Q: What does DFT-LDA give for Cd3SnTe4 [I-42m]?
A: The lowest optical phonon at the zone centre (negative if imaginary) is 22.46 cm⁻¹.

Task: estimate the PET-OMat-S (machine-learned potential) result for HfGe2SiO8 [I-4m2].
Answer: volume 10.9 Å³ per atom

Task: estimate the HSE06 hybrid DFT result for ScPd2Ga2 [P-3m1].
Answer: volume 17.7 Å³ per atom

Q: What does HSE06 hybrid DFT give for YRhCuSi2 [I-4m2]?
A: The lowest optical phonon at the zone centre (negative if imaginary) is 137.3 cm⁻¹.